According to HSE06 hybrid DFT, antisite Ca on the Ge sublattice (Ca$_\text{Ge}$) in Ca$_2$GeSiN$_4$ (I-4, no. 82) has a (+4/+3) CTL above the VBM of 0.37 eV, a (+4/+3) CTL below the CBM of 4.64 eV, a (+3/+1) CTL above the VBM of 0.71 eV, a (+3/+1) CTL below the CBM of 4.30 eV, a (+1/0) CTL above the VBM of 0.99 eV and a (+1/0) CTL below the CBM of 4.02 eV.
According to r2SCAN with HSE06 band edges, a Tm-on-Ag substitution in ordered Ba0.5Sr0.5AgTeF (P4mm) has a number of unpaired electrons outside 4f shells in charge state +2 of 0.00, a number of unpaired electrons outside 4f shells in charge state +1 of 1, a number of unpaired electrons outside 4f shells in charge state 0 of 0.00 and a number of unpaired electrons outside 4f shells in charge state -2 of 0.00.